DFT (r2SCAN) predicts that NiZn2Si2 (C2/m, no. 12) has an average interband ε₂ between 800 and 2500 nm of 25.
DFT (r2SCAN) predicts that divanadium hydride (I4_1/amd, no. 141) has an average interband ε₂ between 800 and 2500 nm of 29.
DFT (r2SCAN) gives BaSn3 (P6_3/mmc, no. 194) an average interband ε₂ between 800 and 2500 nm of 17.
DFT (r2SCAN) gives Ba2Zn17 (R-3m, no. 166) an average interband ε₂ between 800 and 2500 nm of 62.
DFT (r2SCAN) gives Ti5In2Si2 (Cmce, no. 64) an average interband ε₂ between 800 and 2500 nm of 35.
DFT (r2SCAN) gives TiCoGa (P-62m, no. 189) an average interband ε₂ between 800 and 2500 nm of 24.
DFT (r2SCAN) predicts that Ta2MoGa (P4/mmm, no. 123) has an average interband ε₂ between 800 and 2500 nm of 36.
DFT (r2SCAN) predicts that Nb5Rh4Zn (P4/mmm, no. 123) has an average interband ε₂ between 800 and 2500 nm of 41.